PET-OMat-S (machine-learned potential) gives monoclinic PtPd2NiGe4 in Pm, #6 ((001) biaxial strain, ε = -2.25%) a strain energy Es of 8.621 meV per atom and an average in-plane normal stress (+ tensile, − compressive) of -3.837 GPa. SCAN predicts that cubic Na2Te (sodium telluride) in Fm-3m, #225 ([111] axis strained uniaxially by +2.4%) (remark: doubtful: the cell may not be fully relaxed) has a strain energy Es of 2.654 meV per atom and an applied uniaxial stress (σ > 0 for tension) of 0.821 GPa.